orthorhombic AuMn₂Te₆ (space group No. 61) / DFT-r2SCAN / shear modulus 20 GPa / Young's modulus 51 GPa
Pb2MoO4(SO4) (space group I-4) / r2SCAN+rVV10 / shear modulus 14 GPa / Young's modulus 40 GPa
trigonal Zr₉C₈ (space group No. 162) / DFT-r2SCAN / shear modulus 159 GPa / Young's modulus 379 GPa
orthorhombic ordered Mg₀.₇₅Zn₀.₂₅O (space group No. 31) / DFT-r2SCAN / shear modulus 48 GPa / Young's modulus 128 GPa
tetragonal YNaCs₂H₃F₃ (space group No. 123) / DFT-r2SCAN / shear modulus 17 GPa / Young's modulus 41 GPa
Cs2Sc6S9 (space group P-31m) / r2SCAN+rVV10 / shear modulus 31 GPa / Young's modulus 78 GPa
triclinic WYCa₅O₇F₅ (space group No. 1) / r2SCAN+rVV10 / shear modulus 54 GPa / Young's modulus 139 GPa
hexagonal HfN (space group No. 194) / DFT-PBEsol / shear modulus 177 GPa / Young's modulus 437 GPa [expt.: HfN (Fm-3m): Young's modulus = 420 GPa (ceramic, 298 K, stoichiometric, porosity unknown); HfN (cubic, Fm-3m): shear modulus = 202 GPa]
monoclinic Ca₄GeI₄ (space group No. 12) / r2SCAN+rVV10 / shear modulus 15 GPa / Young's modulus 37 GPa
Ca8AlV3O16 (space group P-1) / r2SCAN+U / shear modulus 57 GPa / Young's modulus 152 GPa
Zr8Rh7Bi8 (space group F-43m) / DFT-r2SCAN / shear modulus 51 GPa / Young's modulus 135 GPa
orthorhombic SrBaSiO₄ (space group No. 19) / DFT-r2SCAN / shear modulus 49 GPa / Young's modulus 125 GPa
cubic HfS₂ (space group No. 227) / r2SCAN+D4 / shear modulus 34 GPa / Young's modulus 83 GPa
orthorhombic Pt₈K₂P (space group No. 38) / DFT-r2SCAN / shear modulus 55 GPa / Young's modulus 147 GPa
cubic BiAs₃O₆ (space group No. 212) / DFT-r2SCAN / shear modulus 11 GPa / Young's modulus 26 GPa
rhombohedral Cr₂NiO₄ (space group No. 166) / r2SCAN+U / shear modulus 66 GPa / Young's modulus 177 GPa
tetragonal InBa₂Sb₂F (space group No. 132) / r2SCAN+rVV10 / shear modulus 18 GPa / Young's modulus 47 GPa
hexagonal AlPt₂Ca (space group No. 194) / DFT-PBEsol / shear modulus 42 GPa / Young's modulus 108 GPa
Ba16GdSc15O40 (space group Pm) / DFT-r2SCAN / shear modulus 51 GPa / Young's modulus 131 GPa
orthorhombic IrRhO₄ (space group No. 65) / DFT-r2SCAN / shear modulus 107 GPa / Young's modulus 284 GPa
CO₂-I / DFT-r2SCAN / shear modulus 4 GPa / Young's modulus 11 GPa [expt.: Young's modulus = 13.12 GPa (solid, 80 K)]
monoclinic Be₃GePN₅ (space group No. 5) / DFT-r2SCAN / shear modulus 179 GPa / Young's modulus 425 GPa
HfNi10ZnAl8 (space group I4/m) / DFT-r2SCAN / shear modulus 73 GPa / Young's modulus 193 GPa
triclinic La₂PbTeO₈ (space group No. 2) / DFT-r2SCAN / shear modulus 53 GPa / Young's modulus 141 GPa
rhombohedral Be₂BO₃F (space group No. 167) / DFT-r2SCAN / shear modulus 57 GPa / Young's modulus 149 GPa
Ni8OSe15 (space group Cm) / DFT-r2SCAN / shear modulus 46 GPa / Young's modulus 115 GPa
tetragonal Ti₂CrN₃ (space group No. 139) / DFT-r2SCAN / shear modulus 191 GPa / Young's modulus 467 GPa
tetragonal Y₄Na₅Si₄O₁₇ (space group No. 82) / DFT-r2SCAN / shear modulus 53 GPa / Young's modulus 138 GPa
TiAg2Al5 (space group P4/nmm) / DFT-r2SCAN / shear modulus 68 GPa / Young's modulus 170 GPa
NaCaPbBiMn6O16 (space group Pm) / r2SCAN+U+rVV10 / shear modulus 51 GPa / Young's modulus 132 GPa
Sc2SnO2 (space group I4/mmm) / r2SCAN+rVV10 / shear modulus 36 GPa / Young's modulus 94 GPa
Al7RuSi16O42(O2)3 (space group P1) / r2SCAN+rVV10 / shear modulus 39 GPa / Young's modulus 96 GPa